{"formula": "ZnGeTeO6", "sg": "P312", "xc": "r2SCAN", "hole effective mass in the heaviest direction [m0]": 14.204, "energy separation between the highest and second-highest valence bands at the VBM k-point [eV]": 0.40}
{"formula": "BaPbAlTaO6", "sg": "F-43m", "xc": "at 0 K, r²SCAN", "maximum rij^S [pm/V]": 49.69, "maximum clamped electro-optic figure of merit n³r [pm/V]": 572.9, "largest clamped electro-optic figure of merit n³r/ε with ε along the field [pm/V]": 3.77}
{"formula": "Li3CaHg2", "sg": "P6/mmm", "xc": "PBEsol", "E_form [eV atom⁻¹]": -0.4}
{"formula": "Pb5Bi2", "sg": "R-3m", "xc": "r²SCAN+rVV10", "E_form [eV atom⁻¹]": 0.1}
{"formula": "InCrGeS4", "sg": "P2/m", "xc": "r2SCAN", "average electron effective mass [m0]": 1.37}
{"formula": "colquiriite LiCAF", "case": "temperature: 300", "observed": "thermal conductivity 5.5 W/(m K) (single crystal)", "xc": "Boltzmann equation in r²SCAN", "r²SCAN-calculated mean κph at 300 K [W/mK]": 4.74}
{"formula": "NiHfS2", "sg": "P3m1", "xc": "r2SCAN", "E_form [eV atom⁻¹]": -1.3}
{"formula": "Cs2LiAlCl6", "sg": "Fm-3m", "xc": "r²SCAN+rVV10", "average volume per atom [Å³/atom]": 25}
{"formula": "Pd2TiTe2", "sg": "I-42d", "xc": "PBEsol", "E_form [eV atom⁻¹]": -0.6}
{"formula": "RbHgF3", "sg": "Cmce", "xc": "r2SCAN", "net magnetic moment μ [μB per atom]": 0.0}
{"formula": "CsAgTe", "sg": "P63/mmc", "xc": "r²SCAN+rVV10", "average volume per atom [Å³/atom]": 37}
{"formula": "Sc2ReC3", "sg": "P63/mmc", "xc": "r2SCAN", "remark": "the magnetic order is undecided", "net magnetic moment μ [μB per atom]": 0.1}
{"formula": "CoNi2Be2Si2", "sg": "R-3m", "xc": "PBEsol", "average volume per atom [Å³/atom]": 10}
{"formula": "ScZnGe", "sg": "Pnma", "case": "wavelength: 633, thickness: 10", "xc": "PBE", "chroma C*": 1, "solar absorptivity of a planar surface [%]": 45, "light transmittance τv for a 10-nm-thick layer [%]": 21, "width of the hyperbolic energy window [eV]": 0.00}
{"formula": "hafnium disulfide", "sg": "P-3m1", "observed": "density 6.03 g/cm³", "xc": "r2SCAN", "ρ_calc [g/cm^3]": 5.70, "decomposition energy (negative if stable) [meV atom⁻¹]": -96, "cohesive energy Ec [eV atom⁻¹]": 5.89}
{"formula": "Li3VO4", "sg": "Pmn21", "xc": "Boltzmann equation in r²SCAN", "r²SCAN-calculated mean κph at 300 K [W/mK]": 16.4}